{"formula": "α-cristobalite SiO2(101) with 4.9 single silanols per nm²", "case": "band of the Si-O stretch of OH bonded to Hf and Si (mixed with the motion of the slab's own bonds; one mode per cell) at the reacting site after the step O-HfCl3* + H2S → O-HfCl2(SH)* + HCl (earlier: HfCl4 binds at O-H and loses Cl as HCl), 1.6 nm² cell", "xc": "DFT (PBEsol)", "remark": "such values missed their lab check in r2SCAN+rVV10; the product may have lower forms", "harmonic vibrational frequency [cm^-1]": 805}
{"formula": "otherwise H-terminated Si(001)-2×1", "case": "gain peak (mostly the Sb-H stretch of SbH2 bonded to Ge) in the infrared difference spectrum (after less before, reacting groups only, field normal to the surface, 20 cm-1 line width) of the step SbH3(g) → SbH2* + H* (at the two atoms of one dimer (bare Ge and bare Ge)), 2.4 nm² per periodic cell", "xc": "r2SCAN+rVV10", "remark": "the product may have lower forms", "harmonic vibrational frequency [cm^-1]": 1933}